* YInGaAlP4 in Pm: PET-OMAD-S (machine-learned potential) lowest q = 0 optical phonon frequency ν_opt (minus sign if imaginary) 27.74 cm^-1